First-principles data

According to PET-OMat-S (machine-learned potential), N on the C site (site 5 of 5) in Hf₂Si₃C₅ (P3m1) (substitution level 1/15) has a substitution energy of -1.31 eV. According to AM05, Sb on the As site in Li₂Mg₃As₂S (P4/mmm) (substitution level 1/8) (remark: doubtful: it includes the strain energy of another functional's geometry) has a substitution energy of 0.54 eV. According to DFT (PBE), Ge on the P site (next to 3 Al and 1 Ga) in Ga₂AlP₂As (P3m1) (substitution level 1/8) has a substitution energy of 1.95 eV. According to PET-OMat-S (machine-learned potential), Fe substituting for Ir in IrCo3Si4 (R3) (1 in 4) has a substitution energy of -0.03 eV.